Crystal, Space group, System, Theory, Remark, Result
GaN (gallium nitride), -, "In substitutional on Ga complexed with a vacant Ga site (In_Ga–Va_Ga), μ_tot(q = -1) = 2 μB, μ_tot(q = -2) = 1 μB, q = -2 in a metastable atomic configuration", HSE06, -, transition level ε(-1/-2) measured from the VBM 1.87 eV; transition level ε(-1/-2) measured down from the CBM 1.34 eV
ordered Hf0.5Zr0.5O2, "P2_1, #4", "Er substitutional on Zr (Er_Zr), chemically ordered alloy", r2SCAN with HSE06 band edges + a polaron self-interaction correction, a charge may not be stable; the host's gap may be too narrow; the carriers probably lie mostly on the host's atoms; this method missed its lab check; 4f levels left out, transition level ε(+1/0) measured from the VBM 0.73 eV; transition level ε(+1/0) measured down from the CBM 4.97 eV; transition level ε(0/-1) measured from the VBM 0.76 eV; transition level ε(0/-1) measured down from the CBM 4.95 eV